Computed values

ωB97M-V//ωB97X-D3(BJ) gives gaseous YCl2(NEt2) (name: dichloro(diethylamido)yttrium) an Y 5s weight in the excess-electron MO of the rearranged anion of 43 %, an Y 4d weight in the excess-electron MO of the rearranged anion of 30 %, a weight of the added electron's orbital outside the occupied free-atom shells after rearrangement of the anion of 24 % and an excess-electron orbital RMS radius, rearranged anion of 2.3 Å.
r²SCAN+rVV10//rev-vdW-DF2 gives the reaction CH3OH* → CH2OH* + H* on Ru(0001) precovered with 1.3 cod per nm² (1.59 nm² cell, cod: 1,5-cyclooctadiene) (remark: not checked against measurements) an energy of reaction with all species adsorbed separately of -0.36 eV.
rev-vdW-DF2//r²SCAN+rVV10 gives the etch step (*O)3SiF + ClF3(g) → (*O)2SiF2 + *OClF2 (ClF3 breaking the Si-O back bond) on OH-functionalized amorphous SiO2 at 4.1 OH/nm² (Si site with initial bond lengths Si-F 1.59 Å and Si-O 1.60, 1.61, 1.63 Å, breaking the 1.63 Å bond, 1.45 nm² cell) (remark: not checked against measurements; one patch of a glass that a learned potential made; one site of one small amorphous model; the reference surface relaxed to a lower form; the surface is metastable, as it has a lower form) a reaction energy at the most favourable site found (product relative to separated reactants) of -2.11 eV.
hybrid DFT (HSE06) gives interstitial O near the SiO2/4H-SiC interfaces on both polar faces (model 3) (5.6 Å deep on the 4H-SiC side of interface 1, Si-face 4H-SiC(0001)/SiO2, 1 C + 2 Si bonds at q = +2, 4 Si bonds at q = -2) (remark: one site in one model; one charge is only metastable; a charge may be bound only by the small cell; this method missed its lab check) a position of the 0/-1 charge transition level relative to the valence-band maximum of 4H-SiC of 3.59 eV, a 0/-1 ionization level below the CBM of 4H-SiC of -0.46 eV, a 0/-1 CTL referenced to the VBM of amorphous SiO2 of 6.03 eV and a (0/-1) charge transition level below the CBM of amorphous SiO2 of 1.44 eV.
hybrid DFT (HSE06) gives substitutional Ti on the Al site complexed with substitutional Mg on the Al site in AlN (charge -1, spin 1/2, about Cs symmetry, nucleus: Ti with 4 N at 1.90 to 2.09 Å, part of the defect and with the most spin) (remark: not checked against measurements) a ⁴⁷Ti QCC of 30.0 MHz and an EFG asymmetry parameter η of 0.72.
optB88-vdW on rev-vdW-DF2 geometries predicts that an ordered monolayer of the sulfonic acid C12H26O3S (R-SO3H → RSO3* + ½ H2, R = dodecyl) on clean Au(111) (molecules packed at 3.43 per nm², 1 to a cell) (remark: not checked against measurements; without the herringbone reconstruction) has a ΔE_rxn per molecule (vs uncoated surface + gas, negative if favourable) of -1.48 eV.
r²SCAN-D4/SMD//B3LYP-D4 predicts that water-induced V–O bond scission in aqueous VO(OH)2-OVO(OH)2 (a molecular model of V2O5) (hydrolyzed in pure water, 3 more waters included explicitly) (remark: this method missed its lab check; includes the metal's uptake of water; the metal may hold too few waters; forms with a further bridge, which can be much lower, were left out) has a Gibbs energy change ΔG for forming the prereaction complex from the separated reactants at 25 °C of 16.5 kJ/mol and a ΔGTS relative to the free reactants for V–O bond scission at 25 °C of 48.3 kJ/mol.
one-shot HSE06 on r²SCAN+rVV10 orbitals and geometries gives a slab model of the orthorhombic Pca21 HfO2 (001) surface (free-standing, 6 cation layers) (polar axis c, 1×2 cell, with 2 × (OH⁻ added on the positive face and H⁺ added on the negative face), doped with 2 N for O and 1 O vacancy per 52 Å² cell, dopants in the middle layers) (remark: not checked against measurements; the doped film is only metastable; sensitive to the arrangement of H; the k-mesh can miss a band edge) an ionization energy I at the face with positive polarization charge of 6.24 eV, an ionization potential (IP) of the negative polar face of 5.48 eV, an EA of the positively polarized surface of 1.95 eV, a depth of the conduction band minimum below the vacuum level of the negative polar face of 1.19 eV and a calculated band gap (counting any surface states) of 4.3 eV.
HSE06-D3(BJ)//r²SCAN+rVV10 gives the etch step CF4(g) → CF2 (on 1 O) + 2 F (each on 1 Al), with the surface's O-Al formed, and O-Al parted (CF4 breaking its C-F bond) on pristine α-Al2O3(0001) (1.37 nm² slab cell) (remark: not checked against measurements) a ΔE‡ relative to the adsorbed state of 1.90 eV, an energy of the transition state relative to the isolated reactants of 1.56 eV, an Eb,rev of 3.79 eV and an overall energy barrier (largest energy rise from any state to any later state) of 1.90 eV.
HSE06 ΔSCF gives a Si atom (bonded to 1 H at 1.48 Å, 2 O at 1.62 to 1.64 Å and 1 Si at 2.30 Å; bonded to the added H; at the interface) at interstitial H (charge -1; 1.0 Å into the amorphous SiO2 from the interface) in a stack of Si0.5Ge0.5(001)/SiO2 heterostructure with the Si0.5Ge0.5 epitaxially strained to Si (remark: atoms' shifts narrowly missed their lab check; one small model of the interface; the alloy is an ordered stand-in; includes a wider rearrangement of the stack; atoms move off their sites; the frozen core made Si's shifts 12% too large in test molecules) a Si 2p binding energy shift with respect to the same atom without the defect of -0.77 eV.
PW6B95-D3(BJ)//ωB97X-D3(BJ) gives the gas-phase abstraction ZrF4 + SiCl3 → ZrF3 + SiCl3F (remark: the same calculation in ωB97M-V missed its lab check on transition metals' reaction enthalpies) a H(products) − H(reactants) at 298 K of 12.5 kJ/mol.
rev-vdW-DF2 gives the reaction Ir(C2H4)(Cp)* → Ir(Cp)* + C2H4* on Ir(100) (remark: this method missed its lab check; an adsorbate's ring lies on the surface, and has nearly left its metal; close to its periodic image, so may depend on the cell's size) an activation energy from the adsorbed reactant of 1.00 eV.
HISS gives Si on Hf's site near the interface of monoclinic HfO2(001) on amorphous SiO2 (3.9 Å into the monoclinic HfO2 from interface 1, at a site bonded to 7 O) (remark: one site in one model; a metastable level in HSE06; includes a wider rearrangement of the stack; the same calculation in HSE06 missed its lab check) a +1/0 transition energy with respect to the valence-band top of monoclinic HfO2 of 1.92 eV.
r²SCAN+rVV10 gives perovskite CaTiO3 with 1 Zn for Ti and 2 La for Ca in 8 formula units (lowest arrangement found, stress-free, space group P1, pseudocubic axes a ≤ b ≤ c) (remark: this method missed its lab check; the perovskite cell's tilts and polarity may come from its cation order; the cell is polar, so this may be a frozen ferroelectric's response) a frequency of the a-polarised soft phonon of 82 1/cm, a frequency of the soft mode polarized along b of 106 1/cm, a soft-mode wavenumber along c of 87 1/cm, a soft-mode fraction of the ionic dielectric constant along a of 0.38, a ratio of the soft-mode dielectric strength to the ionic permittivity along b of 0.12 and a fractional soft-mode contribution to ε_ion along c of 0.13.
PBE0-D3(BJ)/SMD//B3LYP-D4 gives the rupture of the Si–N linkage of the SiF2-NH moiety in a ring-shaped silicon nitride model cluster, SiF2NH(SiH2NH)3, by H3PO4 in water (extra explicit waters: 3, etchant: 1 M, mechanism: associative, path: alternative to the lowest found) (remark: this method missed its lab check; ωB97M-V's Si-N barriers are far below those from measured etch rates) a free energy of activation ΔG_act (25 °C, max. rise from reactants or any prior minimum) of 42.8 kJ/mol.
r²SCAN on HSE06 geometries gives substitutional Tc on the Zr site in m-ZrO2 (charge -3, spin 1, about C1 symmetry, nucleus: Zr with 7 O at 2.13 to 2.30 Å and 1 Tc at 2.71 Å, 2.71 Å from the atom with the most spin) (remark: not checked against measurements; this charge is never the stable one; the ground state is unsure) a quadrupolar coupling constant of ⁹¹Zr of 26.3 MHz.
RPBE//r²SCAN+rVV10 predicts that the etch step (*Ge)2(*SiH)Ge• + Cl2(g) → (*Ge)2(*SiH)GeCl + Cl(g) (the dangling bond taking Cl from Cl2) on (100)-oriented Si0.5Ge0.5 with a 2×1 surface whose dimer atoms each carry one H (A_cell = 1.22 nm²) (remark: not checked against measurements; one random arrangement of the alloy; other bonds change too; without the halogen atom's spin-orbit coupling) has a net energy change from isolated reactants to isolated products of -0.85 eV and a ΔE (separated reactants → adsorbed products) of -2.17 eV.
DD-r²SCAN + one-dimensional multiphonon theory with HSE06 coupling gives an O interstitial complexed with a N interstitial in Si (overall spin moment 0 μB when the defect charge is +1, 1 μB when it is 0) (remark: one charge is never the lowest (negative U); one vibration describes it poorly; the carrier changes its orbital on the way; such values missed their lab check badly, and real capture can be far faster) a hole trapping cross-section at 300 K, direct multiphonon mechanism, trap charge 0 before capture of 5.7e-17 cm².
HSE06-D3(BJ)//r²SCAN+rVV10 gives the reaction H* + H* → H2(g) (recombinative desorption) at two bonded surface atoms (Ga-H and N-H) on otherwise clean GaN(10-10), strained by +1.5% in its plane (1.35 nm² cell) (remark: r2SCAN+rVV10 missed its lab check on barriers) a forward reaction barrier, Ea,fwd of 2.48 eV and an activation energy of the reverse reaction starting from the adsorbed products of 0.67 eV.
r²SCAN ΔSCF gives a Ga atom (with a share of the trapped electrons; neighbours O at 1.86, 1.87, 2.03 and 2.28 Å; nearest metal Ga at 2.40 Å; 3.0 Å from the defect) at interstitial H (charge -1; as a hydroxyl; nearest metals Ga at 2.3 Å, Ga at 2.3 Å, Ga at 2.4 Å, Ga at 2.5 Å and Ga at 2.9 Å) in Ga2O3 (amorphous) (remark: not checked against measurements; a learned potential made the glass; metals trap two of the electrons; includes a lasting rearrangement of the glass; without the cell's charged background, about 0.2 eV higher per unit of positive charge) a ΔEB(Ga 2p) with respect to the pristine-film Ga average of -0.62 eV.
rev-vdW-DF2 predicts that the reaction SiCl2N(CH3)2* → SiClN(CH3)2* + Cl* on Si-terminated Mo5Si3(110) (remark: this method missed its lab check) has an activation energy from the adsorbed reactant of 0.47 eV.
DFT (r2SCAN) predicts that a free-standing 0.64 nm thick (11-20) film of Al3Ir (P63/mmc) (3 atomic layers, 300 K, current along [1-100]) (remark: not checked against measurements) has a ballistic conductance normalised to width of 4.65 G₀/nm, a specific ballistic conductance Gb/A of 0.563 ×10¹⁵ S/m², a ratio of ballistic conductance per cross-sectional area to that of the bulk of 2.41 and a σ/σ_bulk (same constant τ) of 2.06.
DD-r²SCAN gives Re on In's site in bixbyite In2O3 (Ia-3) (on the In site with 6 O neighbours at a mean 2.19 Å, net spin 0 μB at charge +4 and 1 μB at charge +3) (remark: the host also self-traps holes; such values missed their lab check) a vertical PL energy, valence band hole captured by the defect at q = +3 of 0.15 eV and a vertical optical ionization energy, hole to the valence band, initial charge state +4 of 1.83 eV.
HSE06-D3(BJ)//r²SCAN+rVV10 gives the reaction Sn* + 4 F* + 2 Htfac(g) → Sn vacancy + SnF2(tfac)2(g) + 2 HF(g) (tfac = trifluoroacetylacetonate) at a top Sn atom (originally bonded to 6 F) on (001) surface of SnF4 (1.65 nm² slab cell) (remark: r2SCAN+rVV10 missed its lab check on which materials etch) a net reaction energy per atom removed of 3.25 eV.